KTlSeS in Ima2 was studied in DFT (LDA), where its orientationally averaged effective hole mass (harmonic average) equals 0.928 m_0.

Within DFT-PBEsol, orthorhombic gallium aluminum nitride Ga5AlN6 in Cmmm ((001)-plane biaxial strain: +2%, cell clamped out of plane) is found to have an energy difference ΔE with respect to the unstrained lattice of 11.52 meV atom⁻¹ and a mean in-plane stress σ∥ (positive = tensile) of 9.444 GPa.

Sc2FeCuCo4C2 in I4/mmm was studied in DFT-PBEsol, where its density of states within about 0.4 eV of the Fermi energy equals 0.624 states/eV per atom, its Voigt–Reuss–Hill shear modulus equals 97.75 GPa, its VRH-averaged elastic modulus E equals 255.7 GPa, its maximum zone-centre vibrational frequency of the computational cell equals 723.4 cm-1, its Poisson's ratio (Hill) equals 0.308 and its polycrystalline P-wave velocity equals 7.014 km/s.

BeCdSi2As4 in I-4 was studied in DFT-HSE06, where its frequency of the lowest Γ-point optical mode (negative values denote imaginary frequencies) equals 79.35 cm-1.

rhombohedral molybdenum gallium carbide Mo2GaC in R3m was studied in DFT-PBEsol, where its resistivity ρ at 300 K equals 17 micro-ohm cm.

NaAg3HfS4 in P-43m was studied in rev-vdW-DF2, where its volume equals 25 Å³ per atom.

trigonal Zn2OCl2 in P-3m1 was studied in PBEsol+D3, where its compression modulus equals 49 GPa.

Within MS-PBEl, triclinic Si5Ge3 in P1 (remark: doubtful: it includes the strain energy of another functional's geometry) is found to have a formation energy per atom of 0.2 eV atom⁻¹.

triclinic BeZnGe2P2As2 in P1 was studied in TPSS, where its orientationally averaged effective hole mass (harmonic average) equals 0.201 m_0.

Within DFT-HSE06, monoclinic In2Ge2ScGaSe6 in C2 (remark: without LO-TO splitting) is found to have a maximum zone-center phonon frequency (no LO-TO splitting) of 237 cm-1.

Within r²SCANh, La2Zn2AsSbO2 in P4mm (+2.4% biaxial strain in the (001) plane) is found to have a computed minimum direct band gap of 0.883 eV.

orthorhombic InAl3Sb2As2 in Amm2 was studied in SevenNet-0 (machine-learned potential), where its frequency of the lowest Γ-point optical mode (negative values denote imaginary frequencies) equals 48.58 cm-1.